Computed values

| Compound | Space group | System | Functional | net magnetization [Bohr magnetons per atom] |
|---|---|---|---|---|
| NbReS$_{2}$Se$_{2}$ | P3m1, trigonal | - | PBE+D3(BJ) | 0.05 |
| Hf$_{3}$S$_{8}$V | P$\bar{3}$m1, trigonal | +1% equibiaxial strain in (0001) | LDA | 0.08 |